{"formula": "amorphous 10:1:1 indium-gallium-zinc oxide", "case": "In atom (neighbours O at 2.02, 2.06, 2.07 and 2.08 Å; nearest metal In at 3.14 Å; 3.05 Å from the defect) at an O vacancy holding one H (charge 0; as H on metal; the missing O was bonded to 3 In; nearest metals In at 2.1 Å, In at 2.1 Å, In at 3.1 Å, In at 3.7 Å and Ga at 3.7 Å)", "xc": "r2SCAN", "remark": "not checked against measurements; a learned potential made the glass; it may ionize in a larger cell; this method's Ga and In couplings were 30 to 70% too small in two measured radicals; the isotropic part lacks core polarization; this form is never the stable one in HSE06", "isotropic ¹¹⁵In hyperfine coupling [MHz]": 382, "principal ¹¹⁵In hyperfine value (smallest in size) [MHz]": 375, "principal ¹¹⁵In hyperfine value (middle in size) [MHz]": 376, "principal ¹¹⁵In hyperfine value (largest in size) [MHz]": 396}
{"formula": "diamond cubic silicon", "case": "substitutional thallium, charge 0, spin 1/2, about C3v symmetry, nucleus: Si with 4 Si at 2.35 to 2.36 Å, 6.14 Å from the atom with the most spin, mean of 3 alike", "xc": "HSE06", "remark": "probably depends on the cell's size", "net spin on the atom (in its Voronoi cell) [electrons]": 0.024, "net s spin on the atom (in its PAW sphere) [electrons]": 0.001, "net p spin on the atom (in its PAW sphere) [electrons]": 0.011, "net d spin on the atom (in its PAW sphere) [electrons]": 0.001}
{"formula": "uncovered Mo(110) surface", "case": "reaction N2H4 → NHNH2* + H* (dissociative adsorption), 1.12 nm² cell", "xc": "rev-vdW-DF2//r2SCAN+rVV10", "remark": "not checked against measurements", "adsorption energy before reaction (negative if bound) [eV]": -1.74, "reaction energy (from the separated reactants to the product) [eV]": -2.99}
{"formula": "amorphous form of Ga2O3", "case": "O atom (bonded to 3 Ga at 1.84 to 1.92 Å) (the 3rd highest in coupling of 3 such), defect-free, quenched sample 4", "xc": "LAK on r2SCAN geometries", "remark": "such values missed their lab check; a learned potential made the glass", "quadrupole coupling C_Q of ¹⁷O [MHz]": 3.51}
{"formula": "OH-terminated SiO2(101) (α-cristobalite, single silanols, 4.9 OH nm⁻²)", "case": "etch step (*O)Si(CH3)3 + HF(g) + NH3(g) → *OH + NH3(g) + SiF(CH3)3(g) (HF breaking the last Si-O back bond, with NH3 as the proton's relay), 1.63 nm² cell", "xc": "HSE06-D3(BJ)//r2SCAN+rVV10", "remark": "other bonds change too; the saddle covers only a later part of the step", "calculated gap of the thin slab with its surface states (at the transition state) [eV]": 4.96}
{"formula": "reaction Pt(acac)2* → Pt(acac)* + acac* on Si-terminated PtSi(011) (axes b < a < c)", "case": "acac: acetylacetonate", "xc": "harmonic transition-state theory on optB88-vdW//rev-vdW-DF2", "remark": "the same calculation in rev-vdW-DF2 missed its lab check on barriers; DFT didn't follow the whole path", "log10 of the forward rate constant in s⁻¹ (200 °C)": 8.6, "log10 of the forward rate constant in s⁻¹ (300 °C)": 9.1, "log10 of the forward rate constant in s⁻¹ (400 °C)": 9.4, "log10 of the backward rate constant in s⁻¹ (300 °C, per site at unit coverages)": -17.5, "log10 of the reaction probability per collision from the gas (300 °C)": 0.0}
{"formula": "α-Al2O3", "sg": "R-3c", "case": "F on O's site next to F on O's site, in its lowest form at each charge", "xc": "r2SCAN", "remark": "not checked against measurements", "transition level above valence band (0/-2) [eV]": 6.94, "pressure coefficient of the transition level's height above the valence band (0/-2) [meV/GPa]": 13, "pressure coefficient of the transition level's depth below the conduction band (0/-2) [meV/GPa]": 36}
{"formula": "H-saturated 4H-SiC(11-20)", "case": "reaction H* + H* → H2(g) (recombinative desorption) at two bonded surface atoms (Si-H and C-H), 1.07 nm² cell", "xc": "transition-state theory on HSE06-D3(BJ)//r2SCAN+rVV10", "remark": "r2SCAN+rVV10 missed its lab check on barriers", "log10 of the rate constant of crossing the barrier in s⁻¹ (1100 °C)": 1.1, "log10 of the rate constant of crossing the barrier in s⁻¹ (1350 °C)": 3.1, "log10 of the rate constant of crossing the barrier in s⁻¹ (1600 °C)": 4.5}
{"formula": "wurtzite-type Al0.67Sc0.33N containing O at 12.5% of anion sites and charge-balancing cation vacancies at 4.17% of cation sites", "case": "stress-free, one quasi-random Al30Sc16N42O6 cell, uniform polarization reversal through the layered hexagonal structure", "xc": "LDA", "remark": "the same calculation in r2SCAN+rVV10 missed its lab check; real films switch at far lower fields", "intrinsic coercive field from the path's steepest slope (forward) [MV/cm]": 9.1, "intrinsic coercive field from the path's steepest slope (backward) [MV/cm]": 8.6}
{"formula": "the gas-phase ligand exchange MoF5 + Zn(C2H5)2 → Mo(C2H5)F4 + Zn(C2H5)F", "xc": "CCSD(T)//ωB97X-D3(BJ)", "remark": "not checked against measurements", "reaction enthalpy at 298 K [kJ/mol]": -54.0}
{"formula": "bare Mo(110) surface relative to amorphous InGaZnO4 with 6.9 OH nm⁻²", "case": "initial uptake of Mo(CO)6 with no inhibitor, precursor at 10 Pa", "xc": "transition-state theory on optB88-vdW//r2SCAN+rVV10 (no better than guessing on published processes)", "remark": "r2SCAN+rVV10 missed its lab check on sticking probabilities; first steps on ideal surfaces, not a film's selectivity; one patch of a glass that a learned potential made; the slab has a lower form; this approach missed its lab check on selectivity; uptake on Mo(110) may be too high", "log10 of the uptake rate on Mo(110) over that on InGaZnO4 (150 °C)": 7.9, "log10 of the uptake rate on Mo(110) over that on InGaZnO4 (250 °C)": 7.2, "log10 of the uptake rate on Mo(110) over that on InGaZnO4 (350 °C)": 6.7}
{"formula": "short-circuited Mo(110)/wurtzite Al0.67Sc0.33N(0001)/Mo(110) capacitor", "case": "8 cation planes thick, ordered alloy with zigzag chains of the rarer cation, bcc Mo strained to fit the film, abrupt single-domain model, with 2/3 N added for each outermost cation at its top interface, polarized toward the top interface, at the interface that the polarization points away from", "xc": "r2SCAN+rVV10", "remark": "not checked against measurements", "distance from the film's outermost cations to the electrode's first plane [Å]": 2.55, "buckling of the electrode's first plane [Å]": 0.29, "Bader charge of the nearer half of the electrode [e/nm²]": 3.42, "mean Bader charge of the film's outermost N [e]": -2.01, "greatest height of the film's N beyond its outermost cations [Å]": 0.87}
{"formula": "gas-phase conversion of Nb(CH3)3Cl2 to Nb(SiH3)(CH3)3Cl via silylation by Si2H6 with release of SiH3Cl", "xc": "ωB97X-D3(BJ)", "Nb-Si distance (new bond in the first product) [Å]": 2.56, "Nb-Si Mayer bond order (new bond in the first product)": 0.96, "Hirshfeld charge on the Nb in the first product [e]": 0.69, "Si-Cl distance (new bond in the second product) [Å]": 2.05, "Si-Cl Mayer bond order (new bond in the second product)": 1.13, "Hirshfeld charge on the Si in the second product [e]": 0.34}
{"formula": "isolated system of one neutral potassium atom and one neutral rubidium atom", "case": "lowest electronic state found, classical scattering by the repulsive part of the potential, K striking Rb at rest, by laboratory energy", "xc": "scalar-relativistic r2SCAN", "remark": "not checked against measurements", "nuclear stopping cross section (at 146 eV) [eV Å²]": 288, "nuclear stopping cross section (at 437 eV) [eV Å²]": 485, "nuclear stopping cross section (at 1457 eV) [eV Å²]": 765, "nuclear stopping cross section (at 4372 eV) [eV Å²]": 1100}
{"formula": "the aqueous cleavage of the Si-O bond of Si(OSiH3)(OH)2-OSiH3 (a cluster model of SiO2) by acid hydrolysis with H3O⁺", "case": "3 further explicit waters, etchant at 1 mol/L, associative path", "xc": "LC-ωPBE-D3(BJ)/SMD//B3LYP-D4", "remark": "this method missed its lab check; the change with temperature is unreliable; probably too high, as the hydronium must stay beside the bond", "log10 of the Eyring rate per bond in s⁻¹ (80 °C, 1 mol/L of etchant)": -1.7, "log10 of the Eyring rate per bond in s⁻¹ (160 °C, 1 mol/L of etchant)": -1.0}
{"formula": "In-substituted wurtzite ZnO (cation-site fraction 12.5%) with compensating cation vacancies (cation-site fraction 6.25%)", "case": "stress-free, one quasi-random Zn39In6O48 cell", "xc": "r2SCAN+rVV10", "remark": "not checked against measurements", "static permittivity perpendicular to c (at fixed strain)": 9.20, "static permittivity along c (at fixed strain)": 11.35}
{"formula": "fluorine interstitial (F_i) in a-In-Ga-Zn-O with In:Ga:Zn = 2:2:1", "case": "mean over 5 sites with 2 In + 1 Zn around the defect's anion, Fermi level at the conduction band minimum, against ½F2", "xc": "HSE06", "remark": "a learned potential made the glass; not checked against measurements", "formation energy (charge -1) [eV]": -3.33}
{"formula": "HfO2(-111) (monoclinic, hydroxylated, 2.3 terminal OH nm⁻² + 2.3 bridging OH nm⁻²)", "case": "F atom (bonded to C; one of 5 alike) of intact adsorbed hexafluoroacetylacetone (enol), coverage 0.76 per nm²", "xc": "PBEsol ΔSCF on r2SCAN+rVV10 geometries", "remark": "not checked against measurements; at best metastable, as a reacted form is lower; a bond of the surface opens", "core-level F 1s binding-energy shift (relative to F bonded to C in gaseous Hhfac, 1.34 Å from its heavy neighbour) [eV]": -1.01}
{"formula": "Al7BN8", "sg": "Cm, monoclinic", "case": "molybdenum substituting for boron, an ordered alloy", "xc": "G₀W₀@r2SCAN + r2SCAN relaxation energies", "remark": "less sure for a partly filled d or f shell; an unsure finite-size correction; the host's gap may be too narrow; not converged with the cell's size; not checked against measurements", "transition level above valence band (+3/+2) [eV]": 1.16}
{"formula": "Ge vacancy (V_Ge) near the interface of a coherent Si0.75Ge0.25 film on Si(001)", "case": "0.7 Å into the Si0.75Ge0.25 from interface 1, at a site bonded to 4 Si", "xc": "TASK", "remark": "one site in one model; shallow levels aren't counted; the defect moves or rebonds away from this site; a nearby site is lower; a lower state of another sort isn't counted", "stable charge with the Fermi level at the VBM of Si0.75Ge0.25 [e]": 0.00, "stable charge with the Fermi level at the CBM of Si0.75Ge0.25 [e]": -2}
{"formula": "clean (111) surface of copper", "case": "HfCl4 adsorbed on a full inhibitor layer of 2,2,6,6-tetramethyl-3,5-heptanedione (enol) (bound by Hthd → C11H19O2* + ½ H2; 1.3 per nm²), 1.48 nm² cell", "xc": "rev-vdW-DF2//r2SCAN+rVV10", "remark": "not checked against measurements; the inhibitors move aside, over an unknown barrier", "molecular adsorption energy (negative if bound) [eV]": -0.48}
{"formula": "yttrium-doped Hf0.5Zr0.5O2 in the polar Pca2_1 phase, Y on 6.25% of cation sites with compensating V_O on 1.56% of O sites", "case": "stress-free, one quasi-random Hf15Zr15Y2O63 cell, single domain, axis 1 the long one and 3 along the polarization as counted from fluorite", "xc": "r2SCAN", "remark": "not checked against measurements", "piezoelectric constant e33 [C/m²]": -1.25, "piezoelectric constant e31 [C/m²]": -1.53, "piezoelectric constant e32 [C/m²]": -1.55, "piezoelectric constant e15 [C/m²]": -0.24, "piezoelectric constant e24 [C/m²]": 0.64}
{"formula": "gas-phase dissociative ionization e⁻ + Cu(nacnac)(PH3) → Cu(nacnac)⁺ + PH3 + 2 e⁻", "case": "nacnac: N,N'-dimethyl-2,4-pentanediiminato", "xc": "B2GP-PLYP-D3(BJ)//ωB97X-D3(BJ)", "remark": "not checked against measurements; spin-contaminated", "thermochemical threshold energy at 0 K [eV]": 8.08}
{"formula": "amorphous form of InGaZnO4", "case": "O atom (bonded to 1 In and 2 Ga; 3.62 Å from the defect) at interstitial H (charge -1; as H on metal; nearest metals Ga at 1.6 Å, Zn at 2.9 Å, Ga at 3.2 Å, In at 3.2 Å and Ga at 3.3 Å)", "xc": "HSE06 on r2SCAN geometries", "remark": "such values missed their lab check; a learned potential made the glass; usually not the lowest form at this charge", "quadrupole coupling C_Q of ¹⁷O [MHz]": 4.93}
{"formula": "amorphous 1:2:1 indium-gallium-zinc oxide", "case": "O atom (bonded to 2 In and 2 Zn; 2.48 Å from the defect) at interstitial H (charge -1; as H on metal; nearest metals Zn at 1.8 Å, In at 1.9 Å, Zn at 2.8 Å, Ga at 3.0 Å and Zn at 3.2 Å)", "xc": "r2SCAN", "remark": "such values missed their lab check; a learned potential made the glass; usually not the lowest form at this charge; includes a lasting rearrangement of the glass", "quadrupole coupling C_Q of ¹⁷O [MHz]": -1.84, "field-gradient asymmetry η": 0.69}
{"formula": "Σ83 (119)[1-10] symmetric tilt grain boundary in rock-salt MgO", "xc": "r2SCAN", "remark": "not checked against measurements", "work of separation to the crystal's plain, relaxed faces [J/m²]": 1.76, "work of cleaving the perfect crystal on the boundary's planes [J/m²]": 3.82}
{"formula": "AgMgLa", "sg": "P-62m, hexagonal", "case": "r2SCAN structure", "xc": "PBEsol", "ballistic conductance per area (across the (0001) plane) [×10¹⁵ S/m²]": 0.550, "ballistic conductance per area (across the (10-10) plane) [×10¹⁵ S/m²]": 0.370, "ballistic conductance per area (across the (11-20) plane) [×10¹⁵ S/m²]": 0.376, "ballistic conductance per area (across the (10-11) plane) [×10¹⁵ S/m²]": 0.516}
{"formula": "MoCl6²⁻ ion in water solution", "case": "octahedral, triplet", "xc": "B3LYP-D4/C-PCM with no outer waters", "remark": "a species may have a lower form", "zero-point energy [kJ/mol]": 16.1, "harmonic wavenumber of the symmetric stretch of the bonds to Mo [cm-1]": 312, "coordination number of Mo": 6}
{"formula": "non-crystalline In-Zn oxide of metal composition In:Zn = 1:3", "case": "O atom (neighbours In at 2.13 Å (which has 6 O), In at 2.15 Å (6 O), In at 2.16 Å (6 O), Zn at 2.28 Å (3 O); 3.62 Å from the defect) at an O vacancy (charge 0; the missing O was bonded to 1 In and 3 Zn; nearest metals Zn at 1.7 Å, Zn at 1.9 Å, In at 2.2 Å, Zn at 2.4 Å and Zn at 3.1 Å), 1 eV broadening, energy scale calibrated to ZnO's measured peak", "xc": "LAK with a full core hole on r2SCAN geometries", "remark": "not checked against measurements; a learned potential made the glass; it may ionize in a larger cell", "peak cross-section of the O K-edge absorption (1st of 3 peaks) [Mb]": 1.02, "peak cross-section of the O K-edge absorption (2nd of 3 peaks) [Mb]": 0.79, "peak cross-section of the O K-edge absorption (3rd of 3 peaks) [Mb]": 0.35}
{"formula": "isolated system of one neutral hydrogen atom and one neutral potassium atom", "case": "lowest electronic state found, relative to the separate atoms", "xc": "scalar-relativistic CCSD(T)", "remark": "not checked against measurements", "interaction energy (0.3 Å apart) [eV]": 239.1, "interaction energy (0.35 Å apart) [eV]": 174.4, "interaction energy (0.4 Å apart) [eV]": 128.8, "interaction energy (0.45 Å apart) [eV]": 96.08, "interaction energy (0.5 Å apart) [eV]": 72.46, "interaction energy (0.6 Å apart) [eV]": 42.86}
{"formula": "gaseous Sb(SiH3)3⁻", "case": "doublet, anion of: tris(silyl)antimony", "xc": "ωB97X-D3(BJ)", "shortest Sb-Si distance (center to ligand) [Å]": 2.498, "longest Sb-Si distance (center to ligand) [Å]": 3.032, "smallest Si-Sb-Si angle [degrees]": 78, "largest Si-Sb-Si angle [degrees]": 88}
{"formula": "porous low-k organosilicate glass (SiCOH) with two methyl groups per three Si atoms (simulated as Si27C18O45H54)", "case": "one HF molecule", "xc": "rev-vdW-DF2 on r2SCAN+rVV10 geometries", "remark": "not checked against measurements; the glass is a bond-switching model; in some cells the top is approximate, as no saddle converged, or a lower path may be missing, or one of the path's saddles is unconfirmed, so the barrier may be too low", "barrier to permeation (highest point of the easiest path through the glass, relative to the free gas, median over 5 cells) [eV]": -0.19, "barrier to diffusion (highest point of the easiest path through the glass, relative to the lowest site, median over 5 cells) [eV]": 0.29}